Computed values

Formula & Case & Method & Remark & Orientationally averaged ε_∞ \\
\hline
P42/nmc-phase Hf0.5Zr0.5O2 whose cation sites are 18.8% Tm and whose O sites are 4.69% vacant, the vacancies compensating the dopant & stress-free, one quasi-random Hf13Zr13Tm6O61 cell & r²SCAN+rVV10 & not checked against measurements; nearer to cubic than to tetragonal & 4.75 \\